crystal & symmetry & system & method & remark & defect formation energy [eV] \\
\hline
orthorhombic IrV2WO8 & Imm2 & neutral vanadium vacancy defect (site 1 of 2), 36-atom supercell, referenced to the pure elements & r2SCAN meta-GGA & - & 6.57 \\
orthorhombic AlIn3As2Sb2 & Amm2 & neutral F interstitial defect, 32-atom supercell, referenced to the pure elements & HSE06 hybrid DFT & doubtful: it includes the strain energy of another functional's geometry & -2.87 \\
monoclinic TiSi7C8 & Cm & neutral C antisite on the Si site (site 5 of 7), 64-atom supercell, referenced to the pure elements & AM05 & doubtful: it includes the strain energy of another functional's geometry & 3.63 \\
MgHg3Se2Te2 & Cmm2 & neutral Hg-on-Mg antisite, 32-atom cell, from the pure elements & MS-PBEl & - & 1.74 \\
monoclinic Zn2CaRb2S4 & C2/m & neutral S vacancy defect (3-fold site), 36-atom supercell, referenced to the pure elements & DFT (PBEsol) & - & 3.22 \\
hexagonal Al2ScB6 & P6/mmm & neutral Al antisite on the B site, 54-atom supercell, referenced to the pure elements & DFT (PBEsol) & - & 4.09 \\
monoclinic VHfS2Se2 & Cm & neutral Hf interstitial, 36-atom supercell, referenced to the pure elements & MACE-MPA-0 (machine-learned potential) & doubtful: it includes the strain energy of another functional's geometry & -2.81 \\
CaBi2ZrO6 & R3 & neutral Zr-on-Bi antisite (site 2 of 2), 30-atom cell, from the pure elements & DFT-LDA & doubtful: it includes the strain energy of another functional's geometry & -4.46 \\
Ni2HfGe2 & I4/mmm & neutral Ni vacancy, 25-atom cell, from the pure elements & optPBE-vdW & doubtful: it includes the strain energy of another functional's geometry & -0.01 \\
monoclinic AlB2N3 & Pm & neutral Al vacancy defect (site 1 of 2), 48-atom supercell, referenced to the pure elements & SevenNet-0 (machine-learned potential) & - & 6.97 \\
monoclinic Ti2HfMgO7 & C2 & neutral O vacancy defect (site 3 of 4), 33-atom supercell, referenced to the pure elements & SevenNet-l3i5 (machine-learned potential) & - & 5.47 \\
hexagonal Zr5Sb3P & P6_3/mcm & neutral P vacancy defect, 36-atom supercell, referenced to the pure elements & HSE06 hybrid DFT & doubtful: it includes the strain energy of another functional's geometry & 1.70 \\